Computed values

## amorphous oxide of Ga and Zn in the atomic ratio 1:5, O atom (bonded to 4 Zn; 3.33 Å from the defect) at an O vacancy (charge 0; the missing O was bonded to 4 Zn; nearest metals Zn at 1.3 Å, Zn at 1.7 Å, Zn at 1.8 Å, Zn at 2.9 Å and Zn at 3.5 Å)
HSE06 on r2SCAN geometries results
remark: such values missed their lab check; a learned potential made the glass
quadrupole coupling C_Q of ¹⁷O: -1.98 MHz

## amorphous In-Ga oxide (In:Ga = 1:2), O atom (bonded to 1 In and 2 Ga; 2.66 Å from the defect) at an O vacancy (charge 0; the missing O was bonded to 3 Ga; nearest metals Ga at 1.5 Å, In at 2.2 Å, Ga at 2.8 Å, Ga at 2.9 Å and Ga at 3.4 Å)
LAK on r2SCAN geometries results
remark: such values missed their lab check; a learned potential made the glass
quadrupole coupling C_Q of ¹⁷O: 4.58 MHz

## rock-salt Zn₀.₆₇Mg₀.₃₃O with 8.33% La substitution and 4.17% compensating cation vacancies (both per cation site), stress-free, one quasi-random Zn26Mg16La4O48 cell
r2SCAN results
remark: the same calculation in r2SCAN+rVV10 missed its lab check; a harder search found a lower structure
energy relative to the wurtzite phase: 72.8 meV per formula unit

## AlTa₂C (space group P6₃/mmc), Sb_Ta
optB86b-vdW on r2SCAN geometries results
remark: not checked against measurements
solution energy (against bulk Sb and bulk Ta): 4.48 eV

## reaction Mo((CH3)3CN)2(N(CH3)2)2* → Mo(CH3C(CH2)(CH3)N)((CH3)3CN)(N(CH3)2)2* + H* on Si-terminated tetragonal MoSi2(112) precovered with 4.8 CH3 per nm², 1.65 nm² cell
RPBE//rev-vdW-DF2 results
remark: the surface itself rearranges; the layer rearranges into a higher form than its reference, and a lower one may exist; the reactant is unbound in this method, so this means little
activation barrier from the adsorbed reactant: 6.56 eV

## Ni on the Al sublattice at the Σ7 (321)[1̄11] symmetric tilt GB of CsCl-ordered RuAl, one solute atom per 1.00 nm²
PBEsol results
remark: not checked against measurements
segregation energy from a substitutional site in bulk RuAl (negative if bound) (most stable site): -0.32 eV

## amorphous InGaZnO_x (In/Ga/Zn molar ratio 2/1/1), O atom (of those within 4 Å) whose 1s level changes most at an O vacancy holding one H (charge -1; with two electrons trapped on metals)
r2SCAN ΔSCF results
remark: not checked against measurements; a learned potential made the glass; without the cell's charged background, about 0.2 eV higher per unit of positive charge; most sites may ionize in a larger cell; some sites aren't minima in HSE06; some sites include a lasting rearrangement of the glass; most sites are probably less stable than at charge +1
core-level O 1s binding-energy shift (relative to its element's mean in the defect-free film, mean over 34 sites): -0.25 eV
core-level O 1s binding-energy shift (relative to its element's mean in the defect-free film, lowest of 34 sites): -1.00 eV
core-level O 1s binding-energy shift (relative to its element's mean in the defect-free film, highest of 34 sites): 0.60 eV
core-level O 1s binding-energy shift (relative to its element's mean in the defect-free film, mean over the 6 sites where it's bonded to 2 In and 1 Ga): -0.05 eV
core-level O 1s binding-energy shift (relative to its element's mean in the defect-free film, mean over the 3 sites where it's bonded to 2 In and 1 Zn): -0.81 eV
core-level O 1s binding-energy shift (relative to its element's mean in the defect-free film, mean over the 5 sites where it's bonded to 3 In): -0.74 eV

## otherwise H-covered 2×1 surface of 3C-SiC(001), reaction SiH2Cl2(g) → SiH2Cl* + Cl* (dissociative adsorption) at the two atoms of one dimer (bare Si and bare Si), 1.52 nm² cell
RPBE//r2SCAN+rVV10 results
remark: not checked against measurements
adsorption energy before reaction (negative if bound): 0.26 eV
reaction energy (from the separated reactants to the product): -1.82 eV